Computed values

crystal; space group; method; remark; result
C3Hf4O; R-3m, No. 166; r²SCAN; -; "lattice parameter a 3.281 Å; c-axis lattice parameter 31.91 Å; density ρ 12.83 g/cm3; average nearest-neighbor distance 2.263 Å"
PbHgTe2; P4/mmm; r²SCAN; -; atomic volume 31.5 Å³/atom
As2SeTe2; R-3m, No. 166; OFR2; doubtful: it includes the strain energy of another functional's geometry; formation energy -0.06 eV atom⁻¹
Au2InPd7Sn2 intermetallic; Cm, No. 8; HSE03+SOC; -; theoretical E_g 0.00 eV
hexalithium uranate (Li6UO6); R-3m, No. 166; HSE06+BSE; doubtful; lowest direct exciton binding energy 2.257 eV
tin iridium fluoride (SnIrF6); R-3, No. 148; SevenNet-l3i5 (machine-learned potential); -; atomic volume 17.1 Å³/atom
manganese arsenide (Mn4As3); C2/m, No. 12; PBEsol; not the ground state; "lattice parameter a 12.31 Å; b 3.491 Å; c-axis lattice parameter 9.248 Å; density ρ 7.691 g/cm3; average nearest-neighbor distance 2.420 Å; interaxial angle β in the conventional cell 105.0 degrees"
Cd2Hg2SSe2Te; Amm2, No. 38; HSE06; doubtful: the gap is so narrow that the bands may be inverted; m_h* (harmonic average over directions) 0.104 m_0